DFT results

We ran r²SCAN shifted to the HSE06 gap on K3ErSi2O7 (space group P63/mcm) and found that its long-wavelength index of refraction is 1.61, its ε_∞ is 2.59, its index of refraction at 589 nm is 1.62, its optical birefringence (λ → ∞) is 0.000, its birefringence at a wavelength of 589 nm is 0.001 and its constringence is 63.
We ran r²SCAN+rVV10 shifted to the HSE06 gap on FrCuCl3 (space group No. 15) and found that its long-wavelength index of refraction is 1.83, its ε_∞ is 3.34, its index of refraction at 589 nm is 1.89, its optical birefringence (λ → ∞) is 0.118, its birefringence at a wavelength of 589 nm is 0.154 and its energy at which direct absorption first reaches 1 per micrometre is 2.73 eV.